Computed values

molybdenum incorporated substitutionally at one site in the highest atomic plane of the stepped rhodium (211) surface | RPBE on rescaled rev-vdW-DF2 geometries (remark: the same calculation in rev-vdW-DF2 missed its lab check on pure metals) | substitution energy (Mo taken from solid Mo, Rh returned to solid Rh) -0.10 eV | segregation energy (from the like site 4.5 Å deep, negative if this site is favored) 0.72 eV
Si-terminated CoSi2(111) slab with Mg substituted at one Si site 1.5 Å below the surface | r²SCAN+rVV10 on rescaled rev-vdW-DF2 geometries (remark: the same calculation in rev-vdW-DF2 missed its lab check on pure metals; the thin clean slab is slightly more stable with its upper planes slid; metastable, as the impurity lies lower away from the site) | substitution energy (Mg taken from solid Mg, Si returned to solid Si) 1.61 eV | segregation energy (from the like site 6.1 Å deep, negative if this site is favored) 0.10 eV
Al in place of one Si atom 0.6 Å below the Si-terminated hexagonal MoSi2(10-11) surface | RPBE on rescaled rev-vdW-DF2 geometries (remark: the same calculation in rev-vdW-DF2 missed its lab check on pure metals) | substitution energy (Al taken from solid Al, Si returned to solid Si) -0.02 eV | segregation energy (from the like site 4.5 Å deep, negative if this site is favored) -0.11 eV
tantalum incorporated substitutionally at one site in the highest atomic plane of the stepped molybdenum (321) surface | BEEF-vdW on rescaled rev-vdW-DF2 geometries (remark: the same calculation in rev-vdW-DF2 missed its lab check on pure metals) | substitution energy (Ta taken from solid Ta, Mo returned to solid Mo) -0.24 eV | segregation energy (from the like site 4.0 Å deep, negative if this site is favored) 0.27 eV
one boron atom incorporated on the nickel sublattice of NiSi at 3.3 Å below the Ni/Si-terminated (010) face, axes b < a < c | rev-vdW-DF2 (remark: this method missed its lab check on pure metals; metastable, as the impurity lies lower away from the site) | substitution energy (B taken from gaseous BH3 minus 3/2 H2, Ni returned to ferromagnetic solid Ni) 1.67 eV | segregation energy (from the like site 5.0 Å deep, negative if this site is favored) -0.11 eV
one O atom filling a single Ti vacancy 1.3 Å beneath the Al-terminated (110) facet of Al3Ti, O relaxes off the site | r²SCAN+rVV10 on rescaled rev-vdW-DF2 geometries (remark: the same calculation in rev-vdW-DF2 missed its lab check on pure metals; metastable, as the impurity lies lower away from the site) | substitution energy (O taken from gaseous H2O minus H2, Ti returned to solid Ti) 0.95 eV | segregation energy (from the like site 4.0 Å deep, negative if this site is favored) -0.56 eV
substitutional O on the Ti site 4.2 Å below the Si-terminated C49-TiSi2(021) surface, axes a < c < b, O relaxes off the site | BEEF-vdW on rescaled rev-vdW-DF2 geometries (remark: the same calculation in rev-vdW-DF2 missed its lab check on pure metals; the real surface would probably be partly covered by its own adatoms) | substitution energy (O taken from gaseous H2O minus H2, Ti returned to solid Ti) 3.71 eV | segregation energy (from the like site 4.5 Å deep, negative if this site is favored) 0.09 eV
single tantalum solute atom on a substitutional site 0.7 Å below the (10-10) surface of ruthenium | RPBE on rescaled rev-vdW-DF2 geometries (remark: the same calculation in rev-vdW-DF2 missed its lab check on pure metals) | substitution energy (Ta taken from solid Ta, Ru returned to solid Ru) -1.14 eV | segregation energy (from the like site 4.6 Å deep, negative if this site is favored) -0.40 eV
Al-terminated RuAl(100) slab with Ti substituted at one Al site 5.8 Å below the surface | RPBE on rescaled rev-vdW-DF2 geometries (remark: the same calculation in rev-vdW-DF2 missed its lab check on pure metals) | substitution energy (Ti taken from solid Ti, Al returned to solid Al) -0.58 eV
one Mo atom filling a single Ta vacancy 3.3 Å beneath the Si-terminated (10-12) facet of TaSi2 | rev-vdW-DF2 (remark: this method missed its lab check on pure metals) | substitution energy (Mo taken from solid Mo, Ta returned to solid Ta) 0.15 eV | segregation energy (from the like site 4.2 Å deep, negative if this site is favored) -0.03 eV
one hafnium atom incorporated in MnP-type RhSi at the silicon lattice site 2.6 Å below the (011) surface terminated by silicon, axes b < a < c | RPBE on rescaled rev-vdW-DF2 geometries (remark: the same calculation in rev-vdW-DF2 missed its lab check on pure metals) | substitution energy (Hf taken from solid Hf, Si returned to solid Si) 0.22 eV
As substituting for one Ir atom in the first layer of the Ir(100) surface, As relaxes off the site | r²SCAN+rVV10 on rescaled rev-vdW-DF2 geometries (remark: the same calculation in rev-vdW-DF2 missed its lab check on pure metals; the real surface reconstructs, unlike this one) | substitution energy (As taken from gaseous AsH3 minus 3/2 H2, Ir returned to solid Ir) -2.44 eV | segregation energy (from the like site 3.8 Å deep, negative if this site is favored) -3.43 eV